{"compound": "RuB2", "space_group": "Pmmn", "system": "Mg substituting for Ru, 1 in 8", "method": "MS1", "remark": "doubtful: it includes the strain energy of another functional's geometry", "substitution energy [eV]": 2.20}
{"compound": "Y8Zn2In", "space_group": "C2/m", "system": "(110) surface, 4.8 Å film", "method": "DFT-r2SCAN", "surface energy [J/m2]": 1.09}
{"compound": "Mg2TeCl2", "space_group": "R-3m", "method": "rVV10", "formation energy [eV/atom]": -1.49}
{"compound": "trigonal ordered W0.75Mo0.25S0.5SeTe0.5", "space_group": "P3m1, no. 156", "system": "Br_Se defect (site 3 of 4), 1/12 substitution", "method": "TASK", "remark": "doubtful", "net spin moment of the cell [μB]": 0.047, "largest spin moment on one atom [μB]": 0.010}
{"compound": "tetragonal Co2PtNi2Al5", "space_group": "P4mm, no. 99", "system": "Pt_Al^0 defect (next to 5 Al, 4 Ni and 4 Pt), 40-atom cell, chemical potentials of the pure elements", "method": "rev-vdW-DF2", "remark": "doubtful: it includes the strain energy of another functional's geometry", "formation energy [eV]": 0.76}
{"compound": "Ti6CuTe2", "system": "(10-10) surface slab, thickness ≈ 12 Å, indices referred to the ordered cell, Hf substituted for the outermost Ti", "method": "DFT-PBEsol", "magnetic moment [μB/atom]": 0.17}
{"compound": "Ru3Co3CuNi", "space_group": "Pmm2", "method": "DFT-PBEsol", "magnetic moment [μB/atom]": 0.61}
{"compound": "trigonal K2Pb2Ge2O7", "space_group": "P-3, no. 147", "system": "v_O^0 defect (2-fold site), 26-atom cell, chemical potentials of the pure elements", "method": "DFT-PBEsol", "formation energy [eV]": 3.39}
{"compound": "trigonal ordered GaP0.625As0.375", "space_group": "P3m1, no. 156", "system": "v_Ga^0 defect (site 2 of 8), 48-atom cell, chemical potentials of the pure elements", "method": "MACE-MPA-0+D3(BJ) (machine-learned potential)", "formation energy [eV]": 3.45}
{"compound": "triclinic Ba6PtAs2", "space_group": "P-1, no. 2", "system": "Pd_Pt defect, 1/4 substitution", "method": "MACE-MPA-0 (machine-learned potential)", "substitution energy [eV]": 0.63}
{"compound": "rhombohedral GaAl5N5P", "space_group": "R3, no. 146", "method": "DFT-r2SCAN", "lattice constant a [Å]": 5.616, "lattice constant c [Å]": 15.72}
{"compound": "Li2O", "space_group": "Fm-3m", "system": "Cd substituting for Li, 1 in 32", "method": "r2SCAN+D4", "net spin moment of the cell [μB]": 1, "largest spin moment on one atom [μB]": 0.126}